With PBE0, we obtain for cuprite dicopper oxide (+3% equibiaxial strain in (110)) a theoretical energy gap of 2.6 eV. As measured, unstrained Cu2O (cuprite, Pn-3m) has a band gap of 2.2 eV. Calculations on Au2LaO6Sc (space group P2/m) with r²SCAN yield a theoretical energy gap of 0.0 eV. With r²SCAN, we obtain for BeCd4STe4 (space group Imm2) (remark: doubtful: the cell and its end members may not have kept one structure) a ΔE_mix vs. Imm2 Be5STe4 and Imm2 Cd5STe4 of 59.40 meV per atom. With N12, we obtain for Se2Te5Zn7 (space group R3m) a formation energy from the elements of -0.5 eV per atom. With r²SCAN, we obtain for Cd2Se3Te2Zn3 (space group R3m) (-1% equibiaxial strain in (11-20)) (remark: without LO-TO splitting) a maximum zone-center phonon frequency (no LO-TO splitting) of 234 cm-1. With GGA-PBEsol, we obtain for BaF3Rb (space group R3c) a formation energy from the elements of -3.3 eV per atom. Calculations on Ag2Ga2LaSr (space group P-3m1) (+1.2% uniaxial strain parallel to [11-20]) with PET-OMAD-S (machine-learned potential) yield a total energy per atom referenced to zero strain of 0.816 meV per atom and a uniaxial stress (tension positive) of 0.870 GPa. With GGA-PBEsol, we obtain for HfK2SeSnTe3 (space group Pm) a formation energy from the elements of -0.9 eV per atom.